Si(110) covered by a monolayer of hydrogen (one atom bound to each uppermost Si), reaction Si-H* + HfCl4 → Si-HfCl3* + HCl, 1.25 nm² surface unit cell by r²SCAN+rVV10 -> interatomic distance across the newly formed Hf–Si bond in the relaxed product 2.67 Å